| compound | space group | system | method | remark | ΔE_sub [eV] |
|---|---|---|---|---|---|
| titanium aluminum carbide 312 MAX phase | - | P replacing C (PC), 1 in every 16 substituted | r2SCAN+SOC | - | 1.24 |
| Sc5Ge3 | P63/mcm | Ti substituting for Sc (8-fold site), 1 in 20 | optB88-vdW | doubtful: it includes the strain energy of another functional's geometry | 0.55 |
| TiZr₃SeTe₇ | P3m1, trigonal | Bi replacing Te (BiTe) (site 6 of 7), 1 in every 21 substituted | MS0 | doubtful: it includes the strain energy of another functional's geometry | 1.50 |
| Al₅As₃Sb₂ | Cm, monoclinic | Te replacing As (TeAs) (site 1 of 2), 1 in every 15 substituted | LDA | doubtful: it includes the strain energy of another functional's geometry | 0.86 |
| L12 Ni₃Ge | - | In replacing Ge (InGe), 1 in every 8 substituted | PET-MAD-S 1.6 (machine-learned potential) | - | 0.93 |
| pyrite-type PdN2 | Pa-3 | Pt substituting for Pd, 1 in 16 | vdW-DF2 | doubtful | 1.03 |
| Ta5Rh | P4/mmm | Mn substituting for Ta (site 2 of 3), 1 in 20 | AM05 | doubtful: it includes the strain energy of another functional's geometry | 0.83 |
| Pt₂Sn₂TiSe₁₀ | P3m1, trigonal | In replacing Pt (InPt) (site 1 of 2), 1 in every 6 substituted | MACE-MPA-0 (machine-learned potential) | doubtful: it includes the strain energy of another functional's geometry | 0.13 |
| zirconium pentatelluride | Cmcm, orthorhombic | Sn replacing Zr (SnZr), 1 in every 6 substituted | r2SCAN+rVV10 | doubtful | 4.34 |
| Nb2W2S5Se3 | P1 | Sb substituting for Se (site 3 of 3), 1 in 6 | PET-OMAD-S (machine-learned potential) | doubtful: it includes the strain energy of another functional's geometry | 1.56 |
| TlNa₂As | P2₁/m, monoclinic | Pb replacing Na (PbNa) (next to 4 As, 5 Na and 3 Tl), 1 in every 24 substituted | PBEsol | - | 0.85 |
| Ti4Ni7Ge6 | Im-3m | Zn substituting for Ni (6-fold site), 1 in 14 | TPSS | doubtful: it includes the strain energy of another functional's geometry | 1.75 |
| Ga₂Pt₇Ba₃ | C2/m, monoclinic | Au replacing Pt (AuPt) (6-fold site), 1 in every 21 substituted | r2SCAN | - | 0.23 |
| LaYNi4Ga2 | P-6m2 | Zn substituting for Ni (next to 3 Ga, 1 La, 3 Ni and 3 Y), 1 in 16 | HSE06 | - | 0.33 |
| BZO | I4/mcm, tetragonal | Co replacing Zr (CoZr), 1 in every 6 substituted | r2SCAN+rVV10 | doubtful: it includes the strain energy of another functional's geometry | 9.35 |
| AuLi₅O₄ | C2/m, monoclinic | S replacing O (SO), 1 in every 16 substituted | r2SCAN | - | 2.47 |
| YScN2 | P2/m | C substituting for N (site 2 of 4), 1 in 12 | r2SCAN | - | 4.00 |
| Cu₄Ba₃P₄ | P-3m1, trigonal | Zr replacing Ba (ZrBa) (site 2 of 2), 1 in every 9 substituted | vdW-DF3-opt2 | doubtful: it includes the strain energy of another functional's geometry | 0.41 |
| Ni₂ZrSi₂ | I4/mmm, tetragonal | Co replacing Si (CoSi), 1 in every 10 substituted | AM05 | doubtful: it includes the strain energy of another functional's geometry | 2.32 |
| Ti4Mo2Ge5 | C2/c | Pb substituting for Ge (next to 2 Ge, 4 Mo and 5 Ti), 1 in 20 | BEEF-vdW | doubtful: it includes the strain energy of another functional's geometry | 2.28 |
| MgPt8 | I4/mmm | Ni substituting for Pt (next to 1 Mg and 11 Pt), 1 in 24 | PBEsol | - | 0.23 |
| Ti₈C₅ | R-3m, rhombohedral | Ga replacing Ti (GaTi) (3-fold site), 1 in every 16 substituted | r2SCAN | - | 1.78 |
| ZrCuGe | P4/nmm | Pt substituting for Cu, 1 in 8 | PBEsol | - | -0.79 |
| Hf3ZrSSe7 | P3m1 | Sb substituting for Se (site 7 of 7), 1 in 21 | r2SCAN+rVV10+SOC | doubtful: it includes the strain energy of another functional's geometry | 2.87 |
| In₅Ti₂ | P4/mbm, tetragonal | Nb replacing Ti (NbTi), 1 in every 8 substituted | BLYP | doubtful: it includes the strain energy of another functional's geometry | 0.36 |
| Zn₆ScY | P4/mmm, tetragonal | Ga replacing Zn (GaZn) (next to 8 Zn), 1 in every 24 substituted | PBEsol | - | 0.06 |
| CoVSrP₂ | I-4m2, tetragonal | Mn replacing Co (Mn_Co), 1 in every 5 substituted | PBEsol | - | 0.23 |
| CdI2-type zirconium ditelluride | - | Pt replacing Zr (PtZr), 1 in every 9 substituted | HSE06 | doubtful: it includes the strain energy of another functional's geometry | 2.70 |
| Pd₂BaP₂ | Cmme, orthorhombic | Pt replacing Pd (PtPd) (4-fold site), 1 in every 12 substituted | rMS-RPBEl | doubtful: the cells may differ in a second way, such as a distortion that only some of them made, so their differences needn't come from the stated change | -0.15 |
| Na₂SiTeO₆ | R3, rhombohedral | Se replacing Te (SeTe), 1 in every 4 substituted | HSE06 | doubtful: two programs disagree under PBEsol | 2.02 |
| gadolinium niobate | C2/c, monoclinic | P replacing O (PO) (3-fold site), 1 in every 16 substituted | SevenNet-l3i5 (machine-learned potential) | - | 6.11 |
| Pt₂MnSe₆ | - | P replacing Se (PSe) (next to 1 Mn and 2 Pt) in a sheet, 1 in every 18 substituted | PBEsol | - | 0.92 |